{"formula": "ZrTaV2Ge2", "sg": "P4mm", "xc": "r²SCAN", "ε2 at 3 eV excluding the intraband (Drude) term": 17, "ε2 at 5 eV excluding the intraband (Drude) term": 8.8}
{"formula": "BaPd2GaSb", "sg": "#129", "xc": "r²SCAN", "ε2 at 3 eV excluding the intraband (Drude) term": 5.9, "ε2 at 5 eV excluding the intraband (Drude) term": 5.9}
{"formula": "LaZnZr2N4", "sg": "#63", "xc": "r²SCAN", "ε2 at 3 eV excluding the intraband (Drude) term": 2.0, "ε2 at 5 eV excluding the intraband (Drude) term": 6.8}
{"formula": "Y2CuGe6", "sg": "#38", "xc": "r²SCAN", "ε2 at 0.5 eV excluding the intraband (Drude) term": 78, "ε2 at 0.75 eV excluding the intraband (Drude) term": 75, "ε2 at 1 eV excluding the intraband (Drude) term": 49, "ε2 at 1.25 eV excluding the intraband (Drude) term": 34, "ε2 at 1.5 eV excluding the intraband (Drude) term": 31, "ε2 at 2 eV excluding the intraband (Drude) term": 23}
{"formula": "La8RhAg2", "sg": "#12", "xc": "r²SCAN", "ε2 at 0.5 eV excluding the intraband (Drude) term": 88, "ε2 at 0.75 eV excluding the intraband (Drude) term": 64, "ε2 at 1 eV excluding the intraband (Drude) term": 49, "ε2 at 1.25 eV excluding the intraband (Drude) term": 41, "ε2 at 1.5 eV excluding the intraband (Drude) term": 35, "ε2 at 2 eV excluding the intraband (Drude) term": 20}
{"formula": "LaFe2Si", "sg": "R-3m", "xc": "r²SCAN", "ε2 at 0.5 eV excluding the intraband (Drude) term": 18, "ε2 at 0.75 eV excluding the intraband (Drude) term": 36, "ε2 at 1 eV excluding the intraband (Drude) term": 22, "ε2 at 1.25 eV excluding the intraband (Drude) term": 24, "ε2 at 1.5 eV excluding the intraband (Drude) term": 22, "ε2 at 2 eV excluding the intraband (Drude) term": 22}
{"formula": "LaAu4InAl2", "sg": "#166", "xc": "r²SCAN", "ε2 at 3 eV excluding the intraband (Drude) term": 12, "ε2 at 5 eV excluding the intraband (Drude) term": 5.2}
{"formula": "TiNbSn2Sb2", "sg": "#99", "xc": "r²SCAN", "ε2 at 3 eV excluding the intraband (Drude) term": 30, "ε2 at 5 eV excluding the intraband (Drude) term": 13}
{"formula": "Rh2AuZn9", "sg": "#123", "xc": "r²SCAN", "ε2 at 3 eV excluding the intraband (Drude) term": 10, "ε2 at 5 eV excluding the intraband (Drude) term": 7.3}
{"formula": "ScZr2Pd2", "sg": "#127", "xc": "r²SCAN", "ε2 at 0.5 eV excluding the intraband (Drude) term": 75, "ε2 at 0.75 eV excluding the intraband (Drude) term": 53, "ε2 at 1 eV excluding the intraband (Drude) term": 52, "ε2 at 1.25 eV excluding the intraband (Drude) term": 45, "ε2 at 1.5 eV excluding the intraband (Drude) term": 27, "ε2 at 2 eV excluding the intraband (Drude) term": 19}
{"formula": "HfTaTe4", "sg": "P2/m", "xc": "r2SCAN+rVV10", "ε2 at 0.5 eV excluding the intraband (Drude) term": 15, "ε2 at 0.75 eV excluding the intraband (Drude) term": 14, "ε2 at 1 eV excluding the intraband (Drude) term": 18, "ε2 at 1.25 eV excluding the intraband (Drude) term": 12, "ε2 at 1.5 eV excluding the intraband (Drude) term": 7.0, "ε2 at 2 eV excluding the intraband (Drude) term": 4.3}
{"formula": "PrNiGe", "sg": "Pnma", "xc": "r²SCAN", "ε2 at 0.5 eV excluding the intraband (Drude) term": 36, "ε2 at 0.75 eV excluding the intraband (Drude) term": 23, "ε2 at 1 eV excluding the intraband (Drude) term": 20, "ε2 at 1.25 eV excluding the intraband (Drude) term": 22, "ε2 at 1.5 eV excluding the intraband (Drude) term": 17, "ε2 at 2 eV excluding the intraband (Drude) term": 15}
{"formula": "SrRhSi2", "sg": "P21/m", "xc": "r²SCAN", "ε2 at 0.5 eV excluding the intraband (Drude) term": 19, "ε2 at 0.75 eV excluding the intraband (Drude) term": 20, "ε2 at 1 eV excluding the intraband (Drude) term": 19, "ε2 at 1.25 eV excluding the intraband (Drude) term": 21, "ε2 at 1.5 eV excluding the intraband (Drude) term": 19, "ε2 at 2 eV excluding the intraband (Drude) term": 16}
{"formula": "Sc2CoAu", "sg": "#123", "xc": "r²SCAN", "ε2 at 3 eV excluding the intraband (Drude) term": 10, "ε2 at 5 eV excluding the intraband (Drude) term": 7.8}
{"formula": "Sc2Mg2Ru", "sg": "#139", "xc": "r²SCAN", "ε2 at 0.5 eV excluding the intraband (Drude) term": 78, "ε2 at 0.75 eV excluding the intraband (Drude) term": 31, "ε2 at 1 eV excluding the intraband (Drude) term": 27, "ε2 at 1.25 eV excluding the intraband (Drude) term": 32, "ε2 at 1.5 eV excluding the intraband (Drude) term": 28, "ε2 at 2 eV excluding the intraband (Drude) term": 19}
{"formula": "Ca12Bi4N3S", "sg": "Im-3m", "xc": "r2SCAN+rVV10", "ε2 at 0.5 eV excluding the intraband (Drude) term": 12, "ε2 at 0.75 eV excluding the intraband (Drude) term": 1.9, "ε2 at 1 eV excluding the intraband (Drude) term": 1.7, "ε2 at 1.25 eV excluding the intraband (Drude) term": 2.0, "ε2 at 1.5 eV excluding the intraband (Drude) term": 1.1, "ε2 at 2 eV excluding the intraband (Drude) term": 1.9}